Crystal  Symmetry  Case  Theory  Remark  Result
aluminum  Fm3̄m  sheared along [112̄] on the (111) plane with hydrostatic pressure held at 4 GPa, remaining stresses relaxed, stress and strain referenced to the hydrostatically compressed crystal  r²SCAN  -  strain enthalpy ΔH at shear strain γ = 1.4% 0.5 meV/atom; strain enthalpy ΔH at shear strain γ = 3.5% 2.8 meV/atom; strain enthalpy ΔH at shear strain γ = 7% 10.7 meV/atom; strain enthalpy ΔH at shear strain γ = 10.5% 22.6 meV/atom; strain enthalpy ΔH at shear strain γ = 14% 36.7 meV/atom
V_O near the a-SiO₂/a-InGaZnO₄ interface, model 2  -  1.2 Å into the amorphous InGaZnO4 from interface 1, total charge +1, reaction: H in the O vacancy → the vacancy + H on a nearby anion  r²SCAN  one path at one site in one model; not checked against measurements  forward reaction barrier 1.35 eV
N + Co system (two neutral atoms in free space)  -  lowest electronic state found, unrestricted calculation  scalar-relativistic Hartree-Fock  unlike r2SCAN's  2M_S at R = 0.45 Å 4; 2M_S at R = 1.1 Å 4; 2M_S at R = 1.2 Å 4; 2M_S at R = 1.3 Å 4; 2M_S at R = 1.4 Å 2
Si-doped InGaZnO₄ (R3m, 6.25% of Zn sites, 7.7×10²⁰ cm⁻³)  -  periodically doped crystal, Ga and Zn segregated by layer, neutral dopants in a Cs configuration, cell held at the pristine r2SCAN size and shape, no spin-orbit interaction  r²SCAN  not checked against measurements  Fermi level position above the CBM 1.409 eV
amorphous SiO2 with 4.1 OH per nm²  -  band of the bend of OH bonded to Si (mixed with the Si-O stretch of OH bonded to Si; motion of the slab's own bonds; one mode per cell) at the reacting site after the step O-H* + Si(nPr)Cl3 → O-Si(nPr)Cl2* + HCl, 1.5 nm² cell  r2SCAN+rVV10  one small patch, and a learned potential made the glass; the product may have lower forms  participation of the named motion in the band 42 %
molybdenum disilicide  -  crystal surface cut parallel to the (1 1 1̄) plane, C11b structure, unreconstructed, vicinal to (110), lowest-energy edge termination in PBEsol at midway chemical potentials, whose least coordinated atom is Si with 5 neighbours, with 1 more Si atom per period than the crystal and its terraces would have  RPBE on rescaled PBEsol geometries  not checked against measurements  surface energy (chemical potentials midway between the pure elements' limits) 2.00 J m⁻²
a-InGaZnO₄ cooled at a rate of 270 × 10¹² K/s  -  O atom (bonded to 2 Ga and 2 Zn; 3.79 Å from the defect) at an O vacancy (charge +2; the missing O was bonded to 1 Ga and 2 Zn; nearest metals Ga at 2.0 Å, Ga at 3.0 Å, Zn at 3.0 Å, Zn at 3.0 Å and Ga at 3.1 Å)  r²SCAN  such values missed their lab check; a learned potential made the glass; includes a lasting rearrangement of the glass  ¹⁷O QCC (C_Q) -2.99 MHz; quadrupolar asymmetry parameter ηQ 0.42
the gas-phase dissociative ionization e⁻ + AlFI2 → AlI2⁺ + F + 2 e⁻  -  -  B2GP-PLYP-D3(BJ)//ωB97X-D3(BJ)  not checked against measurements  thermochemical reaction threshold ΔE(0 K) 13.50 eV
the Σ43 (556)[1-10] symmetric tilt grain boundary in bcc W  -  -  PBEsol+SOC + Landauer transport  the same calculation in r2SCAN missed its lab check  RA product 1.33 fΩ m²; average electron reflection coefficient 51.3 %; conductance per area from the Landauer formula 0.3851 ×10¹⁵ S/m²
h-boron nitride  P6₃/mmc  point defect C_B, at the measured lattice, charge 0, spin 1/2, about C3v symmetry, nucleus: B with 3 N at 1.44 to 1.45 Å, 4.33 Å from the atom with the most spin, mean of 3 alike  HSE06  in a test radical the isotropic part was over 25% off the all-electron value  boron-11 hyperfine tensor eigenvalue closest to zero -0.06 MHz; ¹¹B principal hyperfine component A2 (intermediate in magnitude) 0.76 MHz; ¹¹B principal hyperfine component Azz (largest in magnitude) 1.41 MHz; core spin-polarisation contribution to the ¹¹B Fermi contact term -0.78 MHz
lone Mg atom on a substrate-free pristine InSe single layer  -  -  HSE06+rVV10 on r2SCAN+rVV10 geometries  not checked against measurements; may not be converged  penetration barrier through the sheet from the most stable site 1.55 eV
anatase TiO₂ (001) (bulk I41/amd, free-standing slab, 2 cation layers)  -  clean slab  HSE06 on r2SCAN+rVV10 geometries  not checked against measurements; the k-mesh can miss a band edge  mean ionization potential (IP) of the top and bottom surfaces 7.66 eV; average electron affinity (EA) of the top and bottom surfaces 3.39 eV; calculated bandgap energy (counting any surface states) 4.26 eV